The (0001) surface plane of rhombohedral CdCl2 [No. 166] (against: Si) was studied in band alignment (HSE06, as a correction to r²SCAN+rVV10), where its CBO with respect to Si (HSE06) equals 0.44 eV, its hole barrier height from Si (HSE06) equals 3.36 eV and its min(CBO, VBO) vs. Si (HSE06) equals 0.44 eV.

The (001) surface plane of monoclinic HgCd2Cl6 [No. 12] (against: Si) was studied in band alignment (HSE06, as a correction to r²SCAN+rVV10), where its CBO with respect to Si (HSE06) equals -0.27 eV, its hole barrier height from Si (HSE06) equals 3.05 eV and its min(CBO, VBO) vs. Si (HSE06) equals -0.27 eV.